Calculated properties

At the HSE06 level, an O vacancy holding one H in amorphous In-Zn oxide (In:Zn = 2:1) (mean over 7 sites with 3 In + 1 Zn around the site, Fermi level at the conduction band minimum, against ½O2 and ½H2) (remark: a learned potential made the glass; not checked against measurements) shows a formation energy in charge state +1 of 2.36 eV.
According to r²SCAN+rVV10//rev-vdW-DF2, adsorbed Mo(HBr)(NH)Br2 on β-phase Mo2N(001) with a mixed Mo–N termination (remark: the same calculation in rev-vdW-DF2 missed its lab check; some starts fell apart, so it may be short-lived) has an E_form using solid Mo and HBr, NH3 and H2 gases as references of -4.34 eV.